crystal; symmetry; case; theory; density of electronic states g(E) within roughly 0.4 eV on either side of the Fermi level [states/eV per atom]
GeSb₃Zr₅; No. 193; Ga at the Ge position (Ga_Ge), 1 in 4; r²SCAN+SOC; 0.434